Task: estimate the r2SCAN+SOC result for the W-Nb compound W5Nb3 (P-4m2).
Answer: volume 17.0 Å³ per atom

Q: What does PET-OMat-S (machine-learned potential) give for the Hf-Nb-Al compound Hf2Nb2Al3 (P6/mmm)?
A: The volume is 18.0 Å³ per atom.

Task: estimate the hybrid DFT (HSE06) result for scandium aluminum nitride (Sc3AlN4) (I4/mmm) (+0.5% biaxial strain in the (001) plane).
Answer: volume 10.8 Å³ per atom

Task: estimate the DFT (PBEsol) result for the Ca-Ti-Ir compound CaTi2Ir2 (I4/mmm) (at 5 GPa).
Answer: volume 18.4 Å³ per atom